Calculated properties

The reaction Hf(NMe2)4 → Hf(NMe2)3* + NMe2* (dissociative adsorption) on bare TiN(100) (1.16 nm² cell) was studied in RPBE//r2SCAN+rVV10 (remark: r2SCAN+rVV10 missed its lab check on barriers; crowded by its periodic images; its electronic state is in doubt), where its transition-state energy relative to the adsorbed state equals 1.29 eV, its apparent barrier referenced to separated reactants equals 1.97 eV, its backward reaction barrier equals 0.94 eV and its energetic span δE, max(E<sub>j</sub> − E<sub>i</sub>) with state j after state i equals 1.97 eV.
The reaction Mn* + NH3(g) → Mn(NH3)* at a top Mn atom (originally bonded to 5 Cl) on MnCl2(10-14) (1.58 nm² cell) was studied in rev-vdW-DF2//r2SCAN+rVV10 (remark: not checked against measurements), where its reaction energy for uptake of the ligand equals -0.97 eV.
the reaction Rh(CH3C(O)CC(CH3)O)(CO)2* → Rh(CO)2* + CH3C(O)CC(CH3)O* on Al/Rh-terminated RhAl(110) was studied in RPBE//rev-vdW-DF2, where its activation energy (E<sub>a</sub>) relative to the adsorbed reactant state equals 0.06 eV.
dissociative attachment of a free electron to an isolated IO molecule producing O and I⁻ was studied in r2SCAN-D4//ωB97X-D3(BJ) (remark: not checked against measurements), where its 0 K thermochemical threshold energy equals -0.52 eV.